At the HSE06 level, Sr on Hf's site next to a vacancy of O in HfO2 in Pca21 (charge +1, spin 1/2, on the O site with 3 Hf at a mean 2.10 Å, about C1 symmetry, nucleus: Hf with 7 O at 2.05 to 2.26 Å, 2.08 Å from the atom with the most spin) (remark: this charge is never the stable one; the electron may be partly the host's own; the isotropic part lacks core polarization) shows a hafnium-177 hyperfine interaction tensor eigenvalue closest to zero of -21.1 MHz, a principal component of A(¹⁷⁷Hf) with the second-largest magnitude of -21.9 MHz and a ¹⁷⁷Hf HFC principal value A$_{ii}$ (greatest in magnitude) of -23.5 MHz.